Computed values

crystal  symmetry  case  experiment  theory  remark  result
half-Heusler ScNiSb  -  -  -  PET-OMat-S (machine-learned potential)  -  mean atomic volume 18.9 A^3/atom
V6RhPt  Pm-3  Co substituting for Rh, 1 in 4  -  vdW-DF-cx  -  DOS within ~0.4 eV of E_F 1.174 states/eV per atom
monoclinic ordered Hf0.4Zr0.6C  C2/m  (100) face, 19.0 Å slab  -  DFT (PBEsol)  -  computed E_gap 0.00 eV
orthorhombic Ti2Sn  Cmcm  (001) face, 8.9 Å slab  -  DFT (PBEsol)  -  computed E_gap 0.00 eV
Y3PtAuAgIn3  P3  neutral Y interstitial, 27-atom cell, from the pure elements  -  hybrid DFT (HSE06)  doubtful: it includes the strain energy of another functional's geometry  formation enthalpy 4.05 eV
LaPt2Al3  P6/mmm  neutral La vacancy, 36-atom cell  -  hybrid DFT (HSE06)  -  DOS within ~0.4 eV of E_F 0.407 states/eV per atom
monoclinic ordered Mg0.5Cd0.5Te  Cm  (010) face, 9.2 Å slab  -  DFT (PBEsol)  -  computed lowest direct bandgap 1.970 eV
tetragonal MoMn2Al  P4/mmm  (110) face, 6.2 Å slab  -  DFT (PBEsol)  doubtful  average nearest-neighbor distance 2.479 Å; film thickness t from the outermost nuclear positions 4.537 Å; closest atom–atom distance 2.422 Å
hexagonal BaTiBi3  P6_3/mmc  -  -  PBEsol+DMFT  -  largest long-lived d-shell local moment in the paramagnetic state 0.150 μ_B; largest instantaneous d-shell magnetic moment 1.624 μ_B; quasiparticle mass renormalization 1.090
tetragonal MgCoGe  P4/nmm  -  -  MS-PBEl  -  DOS within ~0.4 eV of E_F 0.466 states/eV per atom
orthorhombic WP2  Cmc2_1  Co_W, 1 of 12 replaced  -  DFT (PBEsol)  -  energy of substitution 1.29 eV
tetragonal YRhAu2  P4/mmm  Hf_Y, 1 of 8 replaced  -  DFT-LDA  doubtful: it includes the strain energy of another functional's geometry  energy of substitution 0.62 eV
trigonal Al5InSb6  P31m  -  -  PBEsol0  -  computed E_gap 2.13 eV
monoclinic ordered Zn0.3Cd0.1Hg0.6S0.4Te0.6  Pm  -  -  DFT (r2SCAN)  doubtful: the cell and its end members may not have kept one structure  Cd2Hg3S2Te3–Zn2Hg3S2Te3 mixing energy (R3m endmembers as reference) 11.68 meV atom⁻¹
monoclinic Hf3GeO8  P2/m  neutral V_Hf (site 1 of 2), periodic cell with 24 atoms  -  hybrid DFT (HSE06)  -  mean outward displacement of first-shell atoms from the defect site 0.150 Å; maximum host-atom displacement 0.369 Å
orthorhombic MgY6Ru5  Immm  (001) face, 14.4 Å slab  -  DFT (r2SCAN)  -  surface energy 1.66 J/m2
Ti3SiCN  P-3m1  Ge substituting for C, 1 in 8  -  DFT (r2SCAN)  -  DOS within ~0.4 eV of E_F 0.369 states/eV per atom
orthorhombic WRuO4  Cmmm  neutral V_O (next to 2 Ru and 1 W), 24-site supercell, all Δμ = 0 relative to the elemental phases  -  DFT (PBEsol)  -  formation enthalpy 4.23 eV
tetragonal ordered Mg0.2Cd0.4Hg0.4S  I-4m2  Al_Mg, 1 of 5 replaced  -  r2SCAN+SOC  doubtful: it includes the strain energy of another functional's geometry  energy of substitution 1.15 eV
trigonal Ba2Rh  P-3m1  neutral V_Ba (site 1 of 3), 36-atom supercell, Ba-rich conditions  -  hybrid DFT (HSE06)  doubtful: it includes the strain energy of another functional's geometry  formation enthalpy 2.59 eV
Zr2NbTe6  C2/m  -  -  r2SCAN+D3(BJ)  -  cell length a 17.87 Å; lattice parameter b 3.858 Å; unit cell dimension c 8.316 Å; ρ 6.375 g/cc; average nearest-neighbor distance 2.852 Å; β (conventional cell) 109.0 °
NpO2F2  R-3m  sheet, 3 layers  -  MS0  -  highest spin magnetic moment among all atomic sites 1.062 μ_B
monoclinic Cd2Nb2O7  C2/m  -  -  hybrid DFT (HSE06)  -  absorption edge at α = 10 μm⁻¹ 5.060 eV; reflectance R at λ = 589 nm 10.61 %; index of refraction n for 589 nm light 1.966; extinction coefficient k at 589 nm 0.000; index of refraction n for 193 nm light 2.351; extinction coefficient k at 193 nm 0.755
tetragonal CsRb2IrO4  I-4m2  neutral V_O, periodic cell with 32 atoms  -  N12  doubtful: the moment doesn't fit the electron count, so bands are partly filled on this k-mesh  M_tot per cell 4.705 μ_B; highest spin magnetic moment among all atomic sites 1.086 μ_B
monoclinic KAsS3  P2_1  neutral V_K, 30-site supercell, all Δμ = 0 relative to the elemental phases  -  r2SCAN+D3(BJ)-ATM  -  formation enthalpy 4.02 eV
Ta3WTi2C6  P-1  -  -  N12  -  DOS within ~0.4 eV of E_F 0.346 states/eV per atom
trigonal Zr4TiNbN6  P3m1  neutral V_N (site 5 of 6), 48-site supercell, all Δμ = 0 relative to the elemental phases  -  r2SCAN+rVV10  doubtful: it includes the strain energy of another functional's geometry  formation enthalpy 2.62 eV
cubic NbRhCo4  F-43m  neutral H_i, periodic cell with 24 atoms  -  DFT (PBEsol)  -  DOS within ~0.4 eV of E_F 1.303 states/eV per atom; spin polarisation near the Fermi level -50.02 %; M_tot per cell 21.34 μ_B; highest spin magnetic moment among all atomic sites 1.395 μ_B
stannite Ag2CdGeSe4  -  -  -  PET-OMAD-S (machine-learned potential)  -  minimum optical phonon frequency ω_min at the Γ point (imaginary modes negative) 27.83 1/cm
orthorhombic Au2Cu3Zn3  Pmmm  neutral V_Au, 32-site supercell, all Δμ = 0 relative to the elemental phases  -  r2SCAN+SOC  doubtful: it includes the strain energy of another functional's geometry  formation enthalpy 1.24 eV
SmAu2Si2  I4/mmm  Ca substituting for Sm, 1 in 5  -  DFT (PBEsol)  -  DOS within ~0.4 eV of E_F 1.418 states/eV per atom; spin polarisation near the Fermi level 79.83 %; M_tot per cell 22.77 μ_B; highest spin magnetic moment among all atomic sites 5.568 μ_B
orthorhombic Cu2GeSe3  Cmc2_1  Cl_Se (next to 3 Cu and 1 Ge), 1 of 18 replaced  undoped Cu2GeSe3 (diamond type): band gap = 0.8 eV  hybrid DFT (HSE06)  -  computed largest energy gap near the Fermi level 0.713 eV; computed energy gap between occupied and unoccupied states 0.000 eV